{"formula": "RuWO₄", "sg": "Cmmm", "xc": "DFT (PBEsol)", "lattice constant a [Å]": 6.757, "lattice constant b [Å]": 6.831, "lattice constant c [Å]": 2.779, "density [g/cm³]": 9.033, "mean distance to the nearest neighbour [Å]": 1.956, "shortest distance from Ru to its first shell of neighbours [Å]": 1.989}